First-principles data

| Crystal | System | Theory | Remark | Result |
|---|---|---|---|---|
| C on Si's site near the interface of nitrided SiO2 on 4H-SiC(11-20) | 2.3 Å into the 4H-SiC from interface 2, at a site bonded to 3 C + 1 N | HISS | one site in one model; the same calculation in HSE06 missed its lab check | (0/-1) charge transition level above the VBM of 4H-SiC 3.57 eV |
| near-interface O vacancy in Al2O3/4H-SiC(0001) | depth 1.8 Å in a-Al2O3 from interface 2 with the C face (000-1) of 4H-SiC, site with 3 Al neighbours | DFT (r2SCAN) | one site in one model; the glass itself may hold the carrier; the same calculation in HSE06 missed its lab check | (+1/0) charge transition level above the VBM of 4H-SiC 0.75 eV; (0/-1) charge transition level above the VBM of 4H-SiC 1.99 eV |